Calculated properties

rhombohedral K2TiSi3O9 [No. 146] | DD-r²SCANH | computed band gap: 7.52 eV
BaZrN2 [P4/nmm] | HSE06 with spin-orbit coupling where it matters, averaged at 300 K, over all directions | mean hole mass in HSE06: 0.64 mₑ
tetragonal NbZn2Al [No. 123] | r²SCAN | elongation of the equilibrium shape: 1 | flatness of the equilibrium shape: 1.04 | share of the equilibrium shape on its main form of face: 33 % | mean surface energy of the equilibrium shape: 2.057 J/m² | formation energy of a 5 nm particle: -0.091 eV per atom | sphericity of the equilibrium shape: 0.96
zinc-blende AlP, point defect Na_i | a hydrogen-like model (on r²SCAN's band mass) (remark: a hydrogen-like estimate) | defect's donor level, below the conduction-band bottom: 0.05 eV | defect's deepest level, from the nearer band edge: 0.05 eV
monoclinic AgCdInS3 [No. 9] | HSE06+D3 | magnetic moment: 0.00 μB/atom
orthorhombic Fe3Pt4Ga [No. 47] | r²SCAN | volume: 14.1 Å³/atom
AgMg2InSe4 [Pmn21] | r²SCAN | bulk modulus: 49 GPa
orthorhombic Mo5B6 [No. 65] | GGA-PBEsol | density: 8.45 g/cm³ | energy above competing phases: 32 meV/atom | states at Fermi level: 0.42 per eV per atom